DFT results

According to GGA-PBEsol, TiHf2S3Se3 [P3m1] (remark: doubtful: it includes the strain energy of another functional's geometry) has an E_form of -1.42 eV atom⁻¹.
According to DFT-LDA, ZrPtS₄ [No. 13] (remark: doubtful: it includes the strain energy of another functional's geometry) has an E − E(P2/m ordering) of -10.41 meV atom⁻¹.